First-principles data

We ran transition-state theory on PBE0-D3(BJ) on the gas-phase reaction WO2I2 + SiH4 → WO2HI + SiH3I (remark: not checked against measurements) and found that its log10 of the rate per molecule in s⁻¹ under 100 Pa of the co-reactant (200 °C) is -8.3, its log10 of the rate per molecule in s⁻¹ under 100 Pa of the co-reactant (300 °C) is -6.4 and its log10 of the rate per molecule in s⁻¹ under 100 Pa of the co-reactant (400 °C) is -5.0. When the gas-phase reaction Al(tBu)3 + HF → Al(tBu)2F + isobutane is calculated with transition-state theory on CCSD(T)//PBE0-D3(BJ) (remark: not checked against measurements; the reactants first form a complex; the barrier from the reactants' complex may be much higher), the log10 of the rate per molecule in s⁻¹ under 100 Pa of the co-reactant (200 °C) is 5.0, the log10 of the rate per molecule in s⁻¹ under 100 Pa of the co-reactant (300 °C) is 4.6 and the log10 of the rate per molecule in s⁻¹ under 100 Pa of the co-reactant (400 °C) is 4.3. We ran transition-state theory on ωB97M-V//PBE0-D3(BJ) on the gas-phase reaction W(OiPr)6 + H2O → W(OH)(OiPr)5 + iPrOH (remark: not checked against measurements; the barrier from the reactants' complex may be much higher) and found that its log10 of the rate per molecule in s⁻¹ under 100 Pa of the co-reactant (200 °C) is -8.2, its log10 of the rate per molecule in s⁻¹ under 100 Pa of the co-reactant (300 °C) is -6.4 and its log10 of the rate per molecule in s⁻¹ under 100 Pa of the co-reactant (400 °C) is -5.1. When the gas-phase reaction Ni(dmamp)2 + H2O → Ni(OH)(dmamp) + Hdmamp (dmamp: 1-dimethylamino-2-methyl-2-propoxo) is calculated with transition-state theory on r²SCAN-D4//PBE0-D3(BJ) (remark: not checked against measurements; the saddle lies below the separated products; a ground state's spin is unsure; the program warned about an electronic state; the products need a change of spin; the barrier from the reactants' complex may be much higher), the log10 of the rate per molecule in s⁻¹ under 100 Pa of the co-reactant (200 °C) is -1.7, the log10 of the rate per molecule in s⁻¹ under 100 Pa of the co-reactant (300 °C) is -0.9 and the log10 of the rate per molecule in s⁻¹ under 100 Pa of the co-reactant (400 °C) is -0.4. We ran transition-state theory on ωB97M(2)//PBE0-D3(BJ) on the gas-phase reaction Pt(MeCp)Me3 + HF → PtMe3F + MeCpH (remark: not checked against measurements; the saddle lies below the separated products; the barrier from the reactants' complex may be much higher) and found that its log10 of the rate per molecule in s⁻¹ under 100 Pa of the co-reactant (200 °C) is -7.6, its log10 of the rate per molecule in s⁻¹ under 100 Pa of the co-reactant (300 °C) is -4.7 and its log10 of the rate per molecule in s⁻¹ under 100 Pa of the co-reactant (400 °C) is -3.4. We ran transition-state theory on CCSD(T)//PBE0-D3(BJ) on the gas-phase reaction WOCl4 + HF → WOFCl3 + HCl (remark: not checked against measurements; the barrier from the reactants' complex may be much higher) and found that its log10 of the rate per molecule in s⁻¹ under 100 Pa of the co-reactant (200 °C) is -0.4, its log10 of the rate per molecule in s⁻¹ under 100 Pa of the co-reactant (300 °C) is 0.2 and its log10 of the rate per molecule in s⁻¹ under 100 Pa of the co-reactant (400 °C) is 0.6. We ran transition-state theory on ωB97M(2)//PBE0-D3(BJ) on the gas-phase reaction Ti(OtBu)4 + NH3 → Ti(NH2)(OtBu)3 + tBuOH (remark: not checked against measurements; the saddle lies below the separated products; the barrier from the reactants' complex may be much higher) and found that its log10 of the rate per molecule in s⁻¹ under 100 Pa of the co-reactant (200 °C) is -6.6, its log10 of the rate per molecule in s⁻¹ under 100 Pa of the co-reactant (300 °C) is -5.1 and its log10 of the rate per molecule in s⁻¹ under 100 Pa of the co-reactant (400 °C) is -4.1. When the gas-phase reaction ZnEt2 + NH3 → ZnEt(NH2) + C2H6 is calculated with transition-state theory on CCSD(T)//PBE0-D3(BJ) (remark: not checked against measurements; the barrier from the reactants' complex may be much higher), the log10 of the rate per molecule in s⁻¹ under 100 Pa of the co-reactant (200 °C) is -9.1, the log10 of the rate per molecule in s⁻¹ under 100 Pa of the co-reactant (300 °C) is -7.0 and the log10 of the rate per molecule in s⁻¹ under 100 Pa of the co-reactant (400 °C) is -5.5.